Ca2(Se2O5)(SeO3) [P-1]
functional: r2SCAN meta-GGA
root-mean-square displacement of oxygen atoms along a at 298 K: 0.121 Å
square root of the b-axis mean-square displacement of O at 298 K: 0.120 Å
rms displacement of O along c at 298 K: 0.123 Å